Simulation summary

According to r2SCAN+rVV10, a Cl atom (bonded to Hf, and to Zr of the surface; one of 2 alike) of intact adsorbed HfCl4 on hydroxylated m-ZrO2(-111) at a bridging OH coverage of 4.5 nm⁻² (at a coverage of 0.75/nm²) (remark: a bond of the surface opens) has a bonded Cl–Hf distance of 2.45 Å, an adsorbate–surface Cl–Zr bond length of 2.90 Å and a vertical distance above the highest heavy atom of the adsorbate-free surface of 1.2 Å. At the rev-vdW-DF2 level, SiH3Cl adsorbed on bare Rh(111) (coverage 1.01 per nm², reacted: split into SiCl (on Rh) and 3 × H (on Rh), 3 Si-H bonds opened) (remark: the same calculation in r2SCAN+rVV10 missed its lab check) shows a reactive chemisorption energy, gas-phase reference (negative = exothermic) of -3.73 eV. According to transition-state theory on optB88-vdW//r2SCAN+rVV10, tricarbonyl(trimethylenemethane)ruthenium adsorbed on a full inhibitor layer of ethanethiol (bound by EtSH → C2H5S* + ½ H2; 6.3 per nm²), less one molecule per cell, on bare ruthenium(0001) (1.57 nm² surface unit cell, gas-phase pressure of 10 Pa) (remark: not checked against measurements; with estimated vibrations) has a log10 θ_mol,eq (fractional, non-reactive) at 250 °C of -9.3. According to r2SCAN+rVV10, the reaction Ga(acac)2* + F* + Hacac(g) → Ga(acac)3* + HF(g) at a top Ga atom (originally bonded to 3 F and 2 O) on fluorinated β-Ga2O3(010) with 11.6 F/nm² (periodic surface cell, 1.37 nm² in area) (remark: not checked against measurements; a state may be metastable; crowded by its periodic images; the surface is metastable, as it has a lower form) has a reaction energy for uptake of the ligand of 0.62 eV. At the RPBE//rev-vdW-DF2 level, *CH2CN + *O → *CHCN + *OH on Mo(110) (remark: not checked against measurements) shows a reaction energy E_rxn, non-interacting separate adsorbates of 0.93 eV. At the r2SCAN-D4//ωB97X-D3(BJ) level, the gas-phase dissociative ionization e⁻ + Mo(NtBu)H2 → MoH2 + NtBu⁺ (rearranged) + 2 e⁻ (remark: not checked against measurements) shows an E_th (thermochemical, 0 K) of 10.21 eV. At the RPBE//r2SCAN+rVV10 level, the etch step *AlCl + HCl(g) → *AlCl-Cl + H (on 1 N) (HCl splitting its H-Cl bond; once the site has reacted with 1 HCl) on bare AlN(10-10) (0.93 nm² cell) (remark: not checked against measurements; other bonds change too; the product isn't quite the equation's) shows an energy of reaction (infinitely separated reactants to product) of -2.31 eV. According to PBEsol ΔSCF on HSE06 geometries, an O atom (bonded to 2 Si at 1.63 to 1.68 Å with an angle of 121°; 3.3 Å from the defect's centre; 0.5 Å into the Si from the interface) at a Si dangling bond (backed by three Si, a model of the Pb1 centre) (charge 0; spin moment 1 μB; 1.1 Å into the Si from the interface) in a stack of SiO2 on Si(001) under 1.5% biaxial tension (remark: atoms' shifts narrowly missed their lab check; one small model of the interface; the mean of any spin-split line; includes this model's interface dipole) has an O 1s chemical shift from the average binding energy in the bulk-like region of the amorphous SiO2 in the absence of the defect of -1.56 eV. According to r2SCAN+rVV10, the band of the symmetric Si-C stretch of CH3 bonded to Si (mixed with the motion of the slab's own bonds; rock of CH3 bonded to Si; one mode per cell) at the reacting site after the step O-H* + SiMe3(NMe2) → O-SiMe3* + HNMe2 on OH-terminated amorphous Al2O3 (7.2 OH nm⁻²) (computational cell 1.1 nm² in area) (remark: not checked against measurements; one small patch, and a learned potential made the glass; the product may have lower forms) has an infrared intensity I_⊥ (per cell, field perpendicular to the surface plane) of 6.0 km/mol. According to DFT (r2SCAN), the cobalt aluminide(111) surface (No. 221) (slab thickness 16.3 Å, surface cell 1×1, ions relaxed, plane spacing d = 0.81 Å at the cut, as-cut terminations Al and Co, Al side, Al atom at depth 1.52 Å (outermost atom at 0)) (remark: r2SCAN probably overstates the clean faces' magnetism) has a z − z_bulk (z along the outward surface normal) of 0.10 Å, an in-plane shift Δr_∥ from the bulk lattice site of 0.00 Å, a Bader effective charge Q of 1.88 e, a shortest Al-Co interatomic distance of 2.389 Å and a local magnetic moment of 0.00 Bohr magnetons. According to r2SCAN + Boltzmann transport with a constant relaxation time, LuRuGe (Pnma) (r2SCAN structure, axes b < a < c) (remark: this method missed its lab check on Hall coefficients for a constant mean free path; so anisotropic that a polycrystal's value can lie far from the mean) has an ordinary Hall coefficient for B ∥ a and ω_cτ ≪ 1 at 295 K (R_H < 0 for electrons) of 1.79 ×10⁻¹⁰ m³/C, an ordinary R_H at 295 K (H ∥ b, low-field limit, negative if electron-like) of 4.60 ×10⁻¹⁰ m³/C, a R_H (ordinary, B → 0, B ∥ c, T = 295 K, negative if electron-like) of 4.34 ×10⁻¹⁰ m³/C and an ordinary R_H at 295 K (low-field limit, directional average, negative if electron-like) of 3.58 ×10⁻¹⁰ m³/C. At the HSE06 on r2SCAN geometries level, an In atom (bonded to 5 O; 2.76 Å from the defect) at interstitial H (charge -1; as a hydroxyl; nearest metals Ga at 2.5 Å, Ga at 2.7 Å, In at 2.8 Å, In at 3.0 Å and Ga at 3.2 Å) in amorphous In-Ga-Zn oxide (In:Ga:Zn = 2:3:1) (remark: such values missed their lab check, which had only other elements; a learned potential made the glass; it may ionize in a larger cell; metals trap two of the electrons, and in HSE06 such forms are almost never as stable as charge +1; the sign means little, as η is near 1) shows a ¹¹⁵In quadrupole coupling C_Q (eQV_zz/h) of -101 MHz. At the DFT (r2SCAN) level, an In atom (neighbours O at 2.12, 2.14, 2.16, 2.17 and 2.32 Å; nearest metal Zn at 3.07 Å; 5.14 Å from the defect) at an O vacancy holding one H (charge 0; as H on metal; the missing O was bonded to 4 In; nearest metals In at 2.1 Å, In at 2.2 Å, In at 2.6 Å, In at 2.7 Å and Ga at 3.6 Å) in amorphous InGaZnO4 with a low mass density of 5.53 g cm⁻³ (remark: not checked against measurements; a learned potential made the glass; this method's Ga and In couplings were 30 to 70% too small in two measured radicals; the isotropic part lacks core polarization; this form is never the stable one in HSE06) shows an A_iso(¹¹⁵In) of 15.7 MHz, a ¹¹⁵In A-tensor principal value (smallest by absolute value) of 15.0 MHz, a principal value of A(¹¹⁵In) with the second-largest magnitude of 15.5 MHz and a principal value of A(¹¹⁵In) with the largest magnitude of 16.7 MHz. At the r2SCAN ΔSCF level, an amorphous oxide with a metal composition of In:Ga:Zn = 1:1:2 (without defects) (remark: such values missed their lab check; a learned potential made the glass) shows a change in the mean binding-energy difference O 1s less In 3d (relative to crystalline In2O3, highest of 6 quenched samples) of 0.22 eV, a run-to-run scatter (1σ, 6 melt-quench runs) of the change in average ΔE_B(O 1s − In 3d) of 0.04 eV, a change in the mean binding-energy difference O 1s less Zn 2p (relative to crystalline ZnO, mean over 6 quenched samples) of -0.35 eV, a change in the mean binding-energy difference O 1s less Zn 2p (relative to crystalline ZnO, lowest of 6 quenched samples) of -0.39 eV, a change in the mean binding-energy difference O 1s less Zn 2p (relative to crystalline ZnO, highest of 6 quenched samples) of -0.32 eV and a run-to-run scatter (1σ, 6 melt-quench runs) of the change in average ΔE_B(O 1s − Zn 2p) of 0.03 eV. At the DFT (r2SCAN) level, a free-standing (111) slab, 0.46 nm thick, of AlMo3 (No. 223) (7-layer slab, Al-terminated on both sides) shows a relaxed interlayer distance between layers 1 and 2 from the top of 0.794 Å, a relaxed interlayer distance between layers 2 and 3 from the top of 0.151 Å and a relaxed interlayer distance between layers 3 and 4 from the top of 0.987 Å. At the DFT (LDA) level, titanium-doped Hf0.5Zr0.5O2 in the polar Pca2_1 phase, Ti on 6.25% of cation sites ((111) film, equibiaxial strain +2%, one SQS realization (Hf15Zr15Ti2O64), lowest unconstrained path found for polarization switching in 32 f.u.) (remark: not checked against measurements) shows an energy barrier to polarisation reversal, ΔE_b of 33.3 meV per formula unit.